First-principles data

At the r2SCAN+rVV10 level, Y₂PdTe (space group #166) shows an yttrium 4d occupation number per atom of 1.9, an Y 4d-band center vs. EF (occupied states) of -2.58 eV, a palladium 4d occupation number per atom of 9.3, a Pd 4d-band center vs. EF (occupied states) of -3.69 eV, a tellurium 5s occupation number per atom of 1.7 and a Te 5s-band center vs. EF (occupied states) of -12.05 eV. At the DFT (r2SCAN) level, Sc5Ge3S (space group P63/mcm) shows a formation energy per atom of -1.2 eV per atom.